Hf-site Mo in monoclinic hafnia [P2₁/c] (charge -3, spin 1/2, about C1 symmetry, nucleus: Hf with 7 O at 1.99 to 2.41 Å and 1 Mo at 2.74 Å, 2.74 Å from the atom with the most spin) was studied in DD-PBE0 on HSE06 geometries (remark: hardly checked against measurements for such a metal; this charge is never the stable one; the isotropic part lacks core polarization), where its isotropic component of the ¹⁷⁷Hf hyperfine tensor equals -19.8 MHz and its ¹⁷⁷Hf dipolar HFC A_dip (A∥ = A_iso + 2A_dip) equals -0.76 MHz.